Simulation summary

We ran r²SCAN+rVV10 on SnZrSe3 in Pnma and found that its elastic constant C44 is 13.4 GPa, its elastic constant C55 is 16.3 GPa and its elastic constant C66 is 27.4 GPa. When Co4Fe3Si in I4/mmm is calculated with DFT (r2SCAN), the elastic constant C11 is 391 GPa, the elastic constant C12 is 82.9 GPa, the elastic constant C13 is 152 GPa, the elastic constant C33 is 325 GPa, the elastic constant C44 is 156 GPa and the elastic constant C66 is 82.3 GPa. When titanium(III) sulfate in P-1 is calculated with r²SCAN+U, the elastic constant C45 is -0.1 GPa, the elastic constant C46 is -0.2 GPa and the elastic constant C56 is -8.2 GPa. We ran DFT (r2SCAN) on InNi2SeS2 in Cc and found that its elastic constant C44 is 17.7 GPa, its elastic constant C55 is 18.4 GPa, its elastic constant C66 is 32.5 GPa, its elastic constant C15 is 9.0 GPa, its elastic constant C25 is -5.7 GPa and its elastic constant C35 is 13.0 GPa. We ran r²SCAN+U on FeMnBi2O6 in P1 and found that its elastic constant C45 is -0.5 GPa, its elastic constant C46 is 3.0 GPa and its elastic constant C56 is 5.6 GPa. We ran r²SCAN+rVV10 on zinc telluride in Cmcm and found that its elastic constant C11 is 110 GPa, its elastic constant C12 is 32.8 GPa, its elastic constant C13 is 56.9 GPa, its elastic constant C22 is 60.4 GPa, its elastic constant C23 is 6.5 GPa and its elastic constant C33 is 59.8 GPa. We ran DFT (r2SCAN) on GaCu2S3 in Cc and found that its elastic constant C44 is 23.5 GPa, its elastic constant C55 is 29.2 GPa, its elastic constant C66 is 38.2 GPa, its elastic constant C15 is 12.6 GPa, its elastic constant C25 is -13.3 GPa and its elastic constant C35 is -1.1 GPa. When GaRh2Sr2 in C2/c is calculated with DFT (r2SCAN), the elastic constant C46 is 5.2 GPa. We ran r²SCAN+U on K2NiZr2F12·6H2O in P21/c and found that its elastic constant C46 is -2.2 GPa. We ran DFT (r2SCAN) on Sr5TaN5 in Pbcm and found that its elastic constant C44 is 41.0 GPa, its elastic constant C55 is 40.8 GPa and its elastic constant C66 is 23.7 GPa. We ran DFT (r2SCAN) on ZrCa2Si4O12 in P21/m and found that its elastic constant C44 is 62.2 GPa, its elastic constant C55 is 47.7 GPa, its elastic constant C66 is 46.0 GPa, its elastic constant C15 is 1.5 GPa, its elastic constant C25 is 8.9 GPa and its elastic constant C35 is -16.0 GPa. When GdLa15O24 in C2 is calculated with DFT (r2SCAN), the elastic constant C46 is -0.2 GPa.